DFT results

O vacancy plus F close to the interface between monoclinic-phase HfO₂(001) and amorphous SiO₂, defect depth 0.2 Å from interface 1, host m-HfO₂ by HSE06 (remark: one site in one model; the defect moves or rebonds away from this site; includes a wider rearrangement of the stack; its depth differs with its charge; not checked against measurements) => passivation reaction energy (negative if exothermic) exchanging atoms with F2 molecules (Fermi level at mid-gap of monoclinic HfO2) -2.67 eV, passivation reaction energy (negative if exothermic) from HF, releasing 1/2 H2 (Fermi level at mid-gap of monoclinic HfO2) 0.23 eV
O vacancy with added 2 F near the interface of Al₂O₃ on 4H-SiC(0001), d = 0.8 Å into a-Al₂O₃ from interface 1, 4H-SiC(0001) Si face / a-Al₂O₃ by r2SCAN (remark: one site in one model; includes a wider rearrangement of the stack; not checked against measurements) => energy change on passivation with the atomic chemical potential set by F₂ molecules and the Fermi level at the center of the 4H-SiC bandgap (negative if energy is released) -9.58 eV, passivation reaction energy (negative if exothermic) from 2 HF, releasing H2 (Fermi level at mid-gap of 4H-SiC) -3.94 eV